Formula & Space group & Case & Theory & Remark & Result \\
\hline
polar orthorhombic (Pca21) HfO2 with Ce on 6.25% of the cation sites & - & (111) film at 0% biaxial strain, one quasi-random Hf30Ce2O64 cell & DFT (PBEsol) & not checked against measurements & calculated band gap (counting any defect levels) 2.09 eV \\
cyclo[C(CH2CH3)CH2CH2CH2CH2](ads) on CoSi2(111), Si-terminated & - & - & RPBE//rev-vdW-DF2 & the same calculation in rev-vdW-DF2 missed its lab check & formation energy relative to CH4(g) and H2(g) 6.71 eV \\
HZO & Pc, no. 7 & substitutional platinum on the hafnium site, overall spin moment 0 μB when the defect charge is 0, 1 μB when it is -1 & DD-r2SCAN & such barriers missed their lab check, and real ones can be far lower & Marcus-theory energy barrier to electron capture, initial charge 0 0.30 eV \\
the reaction Ru(acac)2(CO)2* → Ru(acac)2(CO)* + CO* on Ru(0001) precovered with 5.0 H per nm² & - & 1.59 nm² cell, acac: acetylacetonate & harmonic transition-state theory on RPBE//rev-vdW-DF2 & the search may have missed a lower arrangement of the layer; may be too fast, as any rise to the separated fragments isn't counted; the reactant is unbound in this method, so this means little & log₁₀ of the forward rate constant k_f (s⁻¹) at 200 °C 11.3; log₁₀ of the forward rate constant k_f (s⁻¹) at 300 °C 11.5; log₁₀ of the forward rate constant k_f (s⁻¹) at 400 °C 11.6 \\
perovskite-type SrTiO3/SrSnO3 superlattice with (111) interfaces & - & 2 then 2 cation planes per repeat, zero-stress cell, Pc (No. 7) & DFT (PBEsol) & not checked against measurements & calculated band gap 2.77 eV \\
monoclinic HfO2 & P21/c & In on Hf's site next to a vacancy of O, on the O site with 3 Hf neighbours at a mean 2.08 Å, net spin 0 μB at charge -1 and 1 μB at charge -2 & DD-r2SCAN & - & generalised configuration coordinate offset ΔQ between the -1 and -2 charge states 2.37 amu^½ Å; maximum ionic displacement between the -1 and -2 charge states 0.14 Å \\
(100) germanium with a 2×1 dimer reconstruction and every dimer atom singly H-terminated & - & etch step (*Ge)2(*GeH)GeH + HF(g) + HF(g) → (*Ge)2(*GeH)GeF + HF(g) + H2(g) (HF replacing H, with a second HF as the proton's relay), cell area 1.28 nm² & r2SCAN+rVV10 & - & interatomic distance between the newly bonded Ge and F atoms in the product 1.77 Å \\
pristine (111) facet of Au & - & ordered monolayer of the thiol C7H8S (R-SH → RS* + ½ H2, R = benzyl), packing density 3.43 molecules/nm², 1 per supercell & r2SCAN+rVV10 on rev-vdW-DF2 geometries & this kind of calculation missed its lab check; without the metal adatoms that real thiolates bind; such changes were mostly too negative; without the herringbone reconstruction & work function change upon coating -1.19 eV \\
gas-phase electron–HfFCl2 collision process yielding the HfFCl⁺ fragment ion, a neutral Cl atom and 2 free electrons & - & - & B2GP-PLYP-D3(BJ)//ωB97X-D3(BJ) & not checked against measurements & thermochemical threshold E_th(0 K) 12.74 eV \\
an isolated pair of neutral Si and Cu atoms & - & lowest electronic state found & scalar-relativistic r2SCAN & - & energy difference ΔE between the second-lowest and lowest electronic configurations found at a separation of 1.4 Å 0.21 eV; energy difference ΔE between the second-lowest and lowest electronic configurations found at a separation of 1.5 Å 0.02 eV; energy difference ΔE between the second-lowest and lowest electronic configurations found at a separation of 1.6 Å 0.21 eV; energy difference ΔE between the second-lowest and lowest electronic configurations found at a separation of 1.8 Å 0.49 eV; energy difference ΔE between the second-lowest and lowest electronic configurations found at a separation of 2 Å 0.64 eV \\
I in place of one Si atom in the top plane of the Si-terminated PtSi(011) surface & - & axes b < a < c, I relaxes off the site & RPBE on rescaled rev-vdW-DF2 geometries & the same calculation in rev-vdW-DF2 missed its lab check on pure metals; metastable, as the impurity lies lower away from the site & E_sub (I from HI(g) − ½H2(g), Si to Si(s)) -0.41 eV; E_seg (vs. equivalent site 5.1 Å deep, negative when this site is preferred) -4.47 eV \\
gas-phase reaction MoCpEt(CO)3 + SiH4 → MoCpH(CO)3 + SiH3Et & - & - & transition-state theory on PBE0-D3(BJ) & not checked against measurements; oxidative addition wasn't searched & log10(k′/s⁻¹), with k′ the pseudo-first-order rate constant at 100 Pa co-reactant and 200 °C -25.9; log10(k′/s⁻¹), with k′ the pseudo-first-order rate constant at 100 Pa co-reactant and 300 °C -20.9; log10(k′/s⁻¹), with k′ the pseudo-first-order rate constant at 100 Pa co-reactant and 400 °C -17.4 \\
IGZO & P2/m, no. 10 & oxygen divacancy, ordered cations, ground-state configuration in each charge state & DD-r2SCAN & not checked against measurements & relaxation volume for q = +2, E_F at the VBM 5.9 Å³; relaxation volume for q = +2, E_F at the CBM 13.3 Å³; dE_f/dε_∥ ((001) biaxial strain, tension positive, charge state +2, E_F = E_VBM) 195 meV/%; linear coefficient of E_f(ε) for uniaxial stress in the [100] direction, ε > 0 in tension, charge state +2, ε_F at the VBM -51 meV/% \\
SrZrO3 perovskite & - & single-domain P21/m film, (001) orientation, biaxial strain of -3%, a ≤ b in pseudocubic notation, fixed cell at 0 K & DFT (PBEsol) & not checked against measurements & min. principal dielectric constant (static) 26.1; intermediate principal static dielectric constant 29.4; highest principal value of the static permittivity tensor 63.2 \\
isolated Cu adatom on Cu(100) carrying one S atom per four surface atoms & - & - & r2SCAN+rVV10 & not checked against measurements; the added element's arrangement is assumed & hopping barrier along the easiest diffusion direction 0.808 eV \\
N on O's site in amorphous In-Ga-Zn oxide (In:Ga:Zn = 1:2:1) & - & at an O site originally bonded to Zn at 1.93 Å, Zn at 1.94 Å, Zn at 2.01 Å, Ga at 2.02 Å, Fermi level at the conduction band minimum, against ½N2 and ½O2 & DD-PBE0 & a learned potential made the glass; not checked against measurements, and a related check on crystals missed; a single hole may be bound too weakly; one site in one model & E_f (q = 0) 5.01 eV \\
bixbyite In2O3 & Ia-3 & Cr on In's site, on the In site with 6 O neighbours at a mean 2.19 Å, net spin 1 μB at charge +2 and 2 μB at charge +1 & DD-r2SCAN + one-dimensional multiphonon theory with HSE06 coupling & the host also self-traps holes; from an extrapolated curve; the repulsion is overstated; such values missed their lab check badly, and real capture can be far faster & hole trapping cross-section at 300 K, direct multiphonon mechanism, trap charge +1 before capture 1.6e-21 cm² \\
a-SiO2 slab with 4.1 surface OH per nm² & - & tricarbonyl(trimethylenemethane)ruthenium adsorbed on a full inhibitor layer of butyl(dimethylamino)dimethylsilane (bound by SiMe2(nBu)(NMe2) + H* → SiC6H15* + C2H7N; 2.1 per nm²), A = 1.45 nm², P = 10 Pa & transition-state theory on rev-vdW-DF2//r2SCAN+rVV10 & not checked against measurements; one patch of a glass that a learned potential made; the slab has a lower form; with estimated vibrations & log₁₀ of the equilibrium fractional surface coverage of the undissociated molecule at 250 °C, reactions excluded -10.7 \\
aqueous-phase Si–Br bond breaking induced by the HF2⁻ ion in SiH(SiH3)2–Br (model cluster for halogen-etched silicon) & - & 3 added explicit waters, c(etchant) = 1 mol/L, along the associative path & LC-ωPBE-D3(BJ)/SMD//B3LYP-D4 & this method missed its lab check; in ωB97M-V/SMD it lies below a neighboring minimum, so is no barrier from that side & Gibbs free energy of the first transition state (Si-F bond formation and H transfer) relative to the separated reactants at 25 °C 24.3 kJ mol⁻¹ \\
clean m-ZrO2(001) & - & etch step *Zr + *OH + HF(g) → *Zr-F + H2O(g) (HF turning OH into H2O; once the site has reacted with 1 HF), 1.07 nm² supercell & r2SCAN+rVV10 & not checked against measurements; a better way to the gas may need less; the surface is metastable, as it has a lower form & desorption energy of the product molecule 1.82 eV \\
zinc blende GaN with Lu on 41.7% of the cation sites & - & stress-free, one quasi-random Ga28Lu20N48 cell & DFT-LDA & not checked against measurements & a-axis length 4.695 Å \\
Langmuir–Hinshelwood step Al(CH3)3F* + MoF5* → Al(CH3)2F* + Mo(CH3)F5* on Mo(321) & - & - & optB88-vdW//rev-vdW-DF2 & the same calculation in rev-vdW-DF2 missed its lab check; a bond is so stretched that an adsorbate may be little more than its pieces; the barrier may be far too high, as the path may not begin at the reactant's lowest pose; only an estimate, as no saddle converged & reaction barrier referenced to the separately adsorbed reactants 1.22 eV \\
pristine tungsten (110) substrate & - & O atom (in OH; bonded to H, and to 3 W of the surface; one of 2 alike) of reacted H2O2 (split into 2 × OH (on W)), adsorption density 0.88 nm⁻² & RPBE ΔSCF on r2SCAN+rVV10 geometries & its lab check passed, but had no case like this; other products may be lower & O 1s core-level binding energy relative to E_F (calibrated against one experimental peak) 532.70 eV \\
two-atom system of uncharged Mg and Sn in free space & - & lowest state found, E(AB) − E(A) − E(B) & scalar-relativistic Hartree-Fock & not checked against measurements & two-body interaction energy at 1.8 Å separation 6.090 eV; two-body interaction energy at 2 Å separation 2.765 eV; two-body interaction energy at 2.2 Å separation 0.938 eV; two-body interaction energy at 2.4 Å separation 0.005 eV \\
a-In-Ga-O (cation ratio In:Ga = 2:1) & - & O atom (bonded to 1 In and 2 Ga at 1.83 to 2.13 Å), pristine structure from quench run 1 & LAK on r2SCAN geometries & such values missed their lab check; a learned potential made the glass & nuclear quadrupole coupling constant C_Q of ¹⁷O 5.38 MHz \\
H/Si(110) (H-capped everywhere but the reacting site) & - & band of the antisymmetric Si-Cl stretch of Cl bonded to Si (one mode per cell) at the reacting site after the step SiH2Cl2(g) → SiHCl2* + H* (at two bonded surface atoms (bare Ge and bare Ge)), 1.3 nm² surface cell & r2SCAN+rVV10 & the product may have lower forms & band position (harmonic approximation) 557 cm^-1; harmonic frequency of the deuterated isotopologue (D replacing H) 542 cm^-1 \\
zinc-blende GaAs & F-43m & interstitial Mo, neutral, 1e20 defects/cm³ & PBEsol (partly with r2SCAN force constants) + T-matrix and Boltzmann transport & the same calculation in r2SCAN missed its lab check; from a small supercell, whose images affect the defect strongly; the force constants are rough & κ_L (300 K, massless defect, IFC perturbation only) 19.1 W m⁻¹ K⁻¹ \\
two-atom system of uncharged Zr and Ru in free space & - & lowest state found, impact parameter b = 0, vs. E_cm & scalar-relativistic r2SCAN & not checked against measurements; r2SCAN's free Zr atom has a configuration that isn't the lowest in CCSD(T) & closest-approach distance at 1 eV 1.590 Å; closest-approach distance at 3 eV 1.552 Å; closest-approach distance at 10 eV 1.460 Å; closest-approach distance at 30 eV 1.317 Å; closest-approach distance at 100 eV 1.108 Å; closest-approach distance at 300 eV 0.902 Å \\
the reaction Ta(CH3CH(CH2)CH3)Cl4* → TaCl4* + CH3CH(CH2)CH3* on Al-terminated Al3Ta(110) & - & - & rev-vdW-DF2 & this method puts whole depositions too far uphill; the program warned about an electronic state & reaction energy E_rxn, non-interacting separate adsorbates -1.00 eV \\
sinoite (disilicon dinitride oxide) & - & silicon vacancy, charge -1, spin 1/2, about C1 symmetry, nucleus: O with 2 Si at 1.62 to 1.63 Å, 2.64 Å from the atom with the most spin & r2SCAN on HSE06 geometries & this charge is never the stable one & ¹⁷O NQCC -4.94 MHz; spin-up minus spin-down electron count in the atom's Voronoi cell 0.039 electrons \\
amorphous In-Ga-Zn oxide (In:Ga:Zn = 3:1:2) & - & 14 O atoms (those within 4 Å of the defect) at an O vacancy (charge +2; the missing O was bonded to 1 In and 3 Zn; nearest metals Zn at 2.2 Å, In at 2.3 Å, Zn at 2.5 Å, Zn at 2.5 Å and Zn at 3.4 Å) & r2SCAN meta-GGA & not checked against measurements; a learned potential made the glass; without the cell's charged background, about 0.2 eV higher per unit of positive charge & initial-state ⟨E_B(defect) − E_B(no defect)⟩ for the O 1s level of the same atoms 0.35 eV \\
SrHgSn & P6_3mc, no. 186 & at the r2SCAN equilibrium geometry & r2SCAN + spin-orbit coupling & its Fermi surface is small, so slight doping could change this greatly & resistivity–mean free path product for transport along a, constant-λ approximation 141 ×10⁻¹⁶ Ω m²; ρ₀λ product along c (constant mean free path approximation) 235 ×10⁻¹⁶ Ω m²; ρλ product (constant mean free path, from the direction-averaged conductivity) 162 ×10⁻¹⁶ Ω m² \\